Computed values

At the LDA level, WCoCu (space group No. 151) shows a density of states within about 0.2 eV of the Fermi level of 0.929 states/eV per atom.